r2SCAN gives Nb6NiRu [Pm-3] an on-site magnetic moment m_Ni of 0.17 μB.
r2SCAN+rVV10 gives the lanthanum yttrium antimonide La2YSb2 [P4/mbm, #127] an on-site magnetic moment m_La of 0.11 μB and an on-site magnetic moment m_Y of 0.13 μB.
r2SCAN predicts that the Mn-Pd-Au-Zn compound MnPdAuZn [I-4m2, #119] has an on-site magnetic moment m_Mn of 4.12 μB, an on-site magnetic moment m_Pd of 0.17 μB, an on-site magnetic moment m_Au of 0.08 μB and an on-site magnetic moment m_Zn of -0.03 μB.
r2SCAN+rVV10 predicts that the lanthanum cerium bromide La2CeBr6 [C2/m, #12] has an on-site magnetic moment m_La of 0.31 μB and an on-site magnetic moment m_Ce of 1.53 μB.
r2SCAN gives the Mg-Hf-Fe compound Mg3HfFe8 [R3m, #160] an on-site magnetic moment m_Hf of -0.64 μB.
r2SCAN gives the Ni-Ru-Ga compound Ni9RuGa2 [P4/mmm, #123] an on-site magnetic moment m_Ru of 1.59 μB.
r2SCAN gives the Hf-Fe-Pt compound HfFePt2 [I4/mmm, #139] an on-site magnetic moment m_Hf of -0.17 μB, an on-site magnetic moment m_Fe of 2.98 μB and an on-site magnetic moment m_Pt of 0.13 μB.
r2SCAN+U predicts that the calcium magnesium cobalt fluoride CaMgCoF6 [P-31c, #163] has an on-site magnetic moment m_Co of 2.65 μB.